Simulation summary

Within PBEsol on r2SCAN geometries, the coherent twin boundary on (111) in cubic ZnSe (space group F$\bar{4}$3m, cubic) (ortho-twin, ε$_{⊥}$ = −3%, work term at constant σ$_{⊥}$ included) (remark: not checked against measurements) is found to have a fault energy of 14.2 mJ/m². an adlayer of NH2 on Si-terminated PtSi(011) (axes b < a < c) (1.58 nm² cell) was studied in rev-vdW-DF2 (remark: not checked against measurements; the surface itself rearranges; lies above a mixture of thinner and denser layers in rev-vdW-DF2), where its mean formation energy per adsorbate (7.0 per nm², against NH3(g) and H2(g)) equals -0.82 eV and its mean formation energy per adsorbate (7.6 per nm², against NH3(g) and H2(g)) equals -0.78 eV. gaseous Se(OEt) (name: ethoxoselenium) was studied in binary-encounter-Bethe (BEB) theory on Hartree-Fock orbitals with an ωB97M-V threshold (remark: not checked against measurements), where its total electron-impact ionization cross section at 70 eV equals 10.5 Å², its total electron-impact ionization cross section at 100 eV equals 10.2 Å², its total electron-impact ionization cross section at 200 eV equals 8.10 Å², its total electron-impact ionization cross section at 500 eV equals 4.75 Å² and its total electron-impact ionization cross section at 1000 eV equals 2.88 Å². An ordered alloy with Al on 1 of 8 Ga sites in GaN (space group P6$_{3}$mc, hexagonal) (hexagonal wurtzite, P3m1-symmetric Ga$_{7}$AlN$_{8}$ cell with no net charge, shear deformation in the (10$\bar{1}$0)[$\bar{1}$2$\bar{1}$0] system, otherwise stress-free) was studied in HSE06 on r2SCAN geometries (remark: not checked against measurements; earlier instabilities weren't tested), where its ideal shear strength (estimated at r2SCAN's peak strain) equals 21.0 GPa. Within LC-ωPBE-D3(BJ)/SMD//B3LYP-D4, the cleavage of the Si–N bond of the silicon nitride cluster model SiF3-NHSi(OH)3 by HF in aqueous solution (explicit solvation by 3 further H2O, 1 mol dm⁻³ etchant, by an associative mechanism) (remark: this method missed its lab check) is found to have a Gibbs energy of the third intermediate relative to the separated reactants (adduct, 25 °C) of -51.4 kJ/mol, a Gibbs energy of the fourth transition state relative to the separated reactants (Si-N breaks, 25 °C) of -15.2 kJ/mol and a Gibbs energy of the product complex relative to the separated reactants (25 °C) of -68.3 kJ/mol. Within DFT-PBEsol, randomly placed Mo atoms on Al sites in monoclinic Al$_{8}$Mo$_{3}$ (space group C2/m, monoclinic) (defect-to-lattice-site ratio 6.1:100, corresponding to 8% of the aluminum positions) is found to have a typical distance from Mo to the nearest Mo of 2.74 Å, a typical distance from Mo to the nearest Al of 2.59 Å and a typical distance from Al to the nearest Al of 2.67 Å. Within RPBE-D3(0) on r2SCAN+rVV10 geometries, one HF molecule on free-standing monolayer h-BN with a ten-atom hole (two fused rings) whose 8 rim atoms each carry one H (the relaxed defect's two sides differ, and one is called the upper) (remark: r2SCAN+rVV10 missed its lab check on the few such cases measured) is found to have an adsorption energy (in its physisorption well on the upper side, negative if bound) of -0.330 eV. the gas-phase ion-pair formation e⁻ + AlH(nPr) → Al(nPr)⁺ + H⁻ + e⁻ was studied in PBE0-D3(BJ)//ωB97X-D3(BJ) (remark: not checked against measurements), where its thermochemical threshold energy at 0 K equals 8.65 eV. Sn on Ru's site at the coherent twin boundary on (10-12) in Ru (space group P63/mmc) was studied in DFT-r2SCAN (remark: not checked against measurements; the reference site may not be converged), where its segregation energy (on the tighter site in the fault plane, negative if bound) equals -0.069 eV and its segregation energy (on the lowest site near the fault, negative if bound) equals -0.476 eV. Within DFT-PBEsol, trigonal Pd$_{2}$Al$_{3}$ (space group P$\bar{3}$m1, trigonal) (remark: not checked against measurements) is found to have a Schottky defect formation energy per formula unit (defects far apart) of 8.21 eV, an antisite pair formation energy (defects far apart) of 2.89 eV, a Pd Frenkel pair formation energy (defects far apart) of 1.45 eV and a Al Frenkel pair formation energy (defects far apart) of 2.56 eV. Within PBE0-D3(BJ)//ωB97X-D3(BJ), gaseous GeMe(vinyl) (name: methyl(vinyl)germanium) (remark: not checked against measurements) is found to have a vertical ionization energy of 8.17 eV, an adiabatic ionization energy of 7.71 eV, a vertical electron affinity of 0.66 eV, an adiabatic electron affinity of 0.83 eV and an anion vertical detachment energy of 0.91 eV. Within DFT (LDA), Zn and Hf co-doped wurtzite AlN (8.33% and 8.33% of cation sites, respectively) (single-domain (0001) epitaxial film, 0% biaxial strain, alloy modeled by one Al$_{40}$Zn$_{4}$Hf$_{4}$N$_{48}$ SQS) (remark: the same calculation in r2SCAN+rVV10 missed its lab check) is found to have a piezoelectric constant d33,f of a clamped film (along its normal) of 6.21 pm/V. Within DFT-r2SCAN, Ni$_\text{i}$ diffusion in hexagonal WC (space group P$\bar{6}$m2, hexagonal) (remark: not checked against measurements) is found to have a migration barrier (within the (001) plane) of 4.01 eV, a upper bound on the migration barrier (in all three dimensions) of 5.44 eV and a solution energy at the highest saddle (against bulk Ni) of 9.46 eV. gaseous OsO3 (name: osmium trioxide) was studied in B2GP-PLYP-D3(BJ)//ωB97X-D3(BJ), where its vertical ionization energy equals 11.42 eV. The initial uptake of tetrakis(tert-butoxo)hafnium after the inhibitor bis(dimethylamino)dimethylsilane (100 Pa; a full layer wherever it stays) on bare W(110) versus amorphous Si$_{3}$N$_{4}$ with 4.3 NH$_{2}$ and 4.3 NH per nm² (P$_{prec}$ = 10 Pa) was studied in transition-state theory on r2SCAN+rVV10 (no better than guessing on published processes) (remark: this method missed its lab check on sticking probabilities; first steps on ideal surfaces, not a film's selectivity; one patch of a glass that a learned potential made; the slab has a lower form; this approach missed its lab check on selectivity; uptake on W(110) may be too high), where its log10 of the uptake rate on W(110) over that on Si3N4 (150 °C) equals -16.5, its log10 of the uptake rate on W(110) over that on Si3N4 (250 °C) equals -14.2 and its log10 of the uptake rate on W(110) over that on Si3N4 (350 °C) equals -12.0. wurtzite Ga$_{0.75}$Sc$_{0.25}$N with 2.08% Gd on the cation sublattice (zero stress, single Ga$_{35}$Sc$_{12}$GdN$_{48}$ SQS, monodomain state) was studied in r2SCAN+rVV10 (remark: not checked against measurements), where its piezoelectric constant e33 equals 1.58 C/m², its piezoelectric constant e31 equals -0.52 C/m², its piezoelectric constant e15 equals -0.29 C/m² and its piezoelectric constant e31,f of a clamped film equals -1.26 C/m².